First-principles data

At the DFT (LDA) level, NaAg2In3S6 (C2/m) (remark: doubtful: it includes the strain energy of another functional's geometry) shows an E_mix (ref. NaInS2 and AgInS2, both R-3m) of -0.109 meV/atom.